{"formula": "ordered Hg0.8Zn0.2Se0.2Te0.8", "sg": "I-4m2, no. 119", "xc": "PBEsol", "average volume per atom [A^3/atom]": 32.1}
{"formula": "AlAuB4", "sg": "P6/mmm, no. 191", "case": "constrained to the MgAuB4 lattice", "xc": "LDA (VWN)", "electronic DOS in a window of about ±0.2 eV centered on the Fermi energy [states/eV per atom]": 0.163}
{"formula": "Ti2Mo5", "sg": "R-3m", "xc": "MACE-MPA-0 (machine-learned potential)", "formation energy per atom [eV per atom]": -0.15}
{"formula": "Mg5Se3Te3Zn", "sg": "P3m1, no. 156", "case": "biaxially strained by +1.5% in the (11-20) plane", "xc": "r²SCAN", "electron band mass [m_e]": 0.20}
{"formula": "ordered Ga0.75Al0.25As0.75Sb0.25", "sg": "R3m, no. 160", "case": "biaxially strained by +2.4% in the (0001) plane", "xc": "HSE06", "calculated electronic band gap [eV]": 0.56}
{"formula": "AgZn5", "sg": "Cmmm, no. 65", "xc": "LDA", "calculated electronic band gap [eV]": 0.00}
{"formula": "AgAlZr", "sg": "P-62m, no. 189", "xc": "PBEsol", "average volume per atom [A^3/atom]": 18.3}
{"formula": "ordered InP0.4As0.4Sb0.2", "sg": "R3m, no. 160", "xc": "LDA", "remark": "doubtful: it includes the strain energy of another functional's geometry", "formation energy per atom [eV per atom]": -0.14}